DFT-LDA gives HfZrSe4I4 in P1 (remark: doubtful: it includes the strain energy of another functional's geometry) an energy of mixing from ZrSe2I2 and HfSe2I2 in the P-1 structure of 0.055 meV/atom.